## non-crystalline SiO2 carrying 4.1 OH per nm² of surface, N atom (in a molecule with no bond to the surface; bonded to 2 H and N; accepting 2 H bonds from O; one of 2 alike) of intact adsorbed N2H4, surface coverage 0.69 nm⁻²
PBEsol ΔSCF on r2SCAN+rVV10 geometries results
remark: not checked against measurements; one small patch, and a learned potential made the glass; the surface is metastable, as it has a lower form
N 1s core-level shift with respect to N bound to 2 H and another N in gaseous N2H4: 1.03 eV